First-principles data

Crystal & Symmetry & Method & Remark & Elastic constant C$_{11}$ [GPa] & Elastic constant C$_{12}$ [GPa] & Elastic constant C$_{13}$ [GPa] & Elastic constant C$_{33}$ [GPa] & Elastic constant C$_{44}$ [GPa] \\
\hline
tetragonal MgTe & P4$_2$/mnm & r²SCAN & doubtful: the cell is unstable against strain in DFT & 6.44 & 59.90 & 29.58 & 63.06 & 11.20 \\